DFT results

- AuSi (gold silicide) [Pnma]: DFT (PBEsol) (remark: without LO-TO splitting) top zone-centre optical mode 325 cm^-1
- Cu3In2FeS6 (copper indium iron sulfide) [C2]: DFT-LDA (remark: not the ground state; doubtful: it includes the strain energy of another functional's geometry) energy relative to the composition-weighted average of CuInS2 and CuFeS2 in their P-4m2 forms 34.24 meV per atom